Calculated properties

formula & functional & closest atomic contact across the interface [Å] \\
\hline
Fm$\bar{3}$m Al(111)/I$\bar{4}$2d SiO$_{2}$(110) stack & r2SCAN+rVV10 & 1.76 \\